First-principles data

crystal & space group & method & theoretical band-gap energy [eV] \\
\hline
K2SnO2 & No. 2 & G0W0 with spin-orbit coupling & 3.21 \\